Crystal & Space group & Method & Formation energy [eV per atom] \\
\hline
LiRuPdSi & F-43m, cubic & r2SCAN & -0.60 \\
CsLuPo2 & R-3m, rhombohedral & r²SCAN+rVV10 & -1.29 \\
Rh2PtAl3 & P4/mmm, tetragonal & r2SCAN & -1.09 \\
Ca2Mn9O13 & P-1, triclinic & r²SCAN+U & -2.22 \\
Nb2VRu3 & P4/mmm, tetragonal & r2SCAN & -0.26 \\
LiBa2AsO & P21/m & r²SCAN+rVV10 & -1.84 \\
BaSrNI & R-3m, rhombohedral & r²SCAN+rVV10 & -1.32 \\
K2LiVF6 & Fm-3m & r²SCAN+U & -3.23 \\
MgTi2Pt3 & P4/mmm, tetragonal & r2SCAN & -0.97 \\
Y2Co3Ru3B4 & P2/m, monoclinic & r2SCAN & -0.46 \\
Cs3Na2CuF9 & P-3m1, trigonal & r2SCAN & -2.49 \\
BaBiS2F & P4/nmm, tetragonal & r²SCAN+rVV10 & -2.00 \\
CoPd2O6 & P-31m, trigonal & r²SCAN+U+rVV10 & -0.60 \\
Pb2HgSnBr8 & P2/m, monoclinic & r²SCAN+rVV10 & -0.81 \\
NaB15 & I212121, orthorhombic & r2SCAN & -0.08 \\
NaCuRhF6 & P42nm, tetragonal & r2SCAN & -2.08 \\